Simulation summary

| Compound | Symmetry | System | Functional | Remark | Minimum optical phonon frequency ω_min at the Γ point (imaginary modes negative) [1/cm] |
|---|---|---|---|---|---|
| InAlLa2Mg4O2 | I4/mmm, no. 139 | - | HISS | - | -62.89 |
| Ga5InP5Sb | P3m1, no. 156 | fixed InGa5As5Sb cell | PET-OMat-S (machine-learned potential) | - | 21.19 |
| AgLaSeS | P3m1, no. 156 | - | DFT (r2SCAN) | - | 10.43 |
| 3R-MoS2 | - | +1.2% [1-100]/[0001] shear strain | GFN1-xTB (tight binding) | doubtful: it relaxed to a cell whose proportions differ from the given one's by over 8% | 239.7 |